ordered BiSb0.75As0.25 (No. 160)
functional: r2SCAN+rVV10
remark: doubtful: it includes the strain energy of another functional's geometry
mixing energy relative to BiSb and BiAs in the R3m structure: 16.00 meV per atom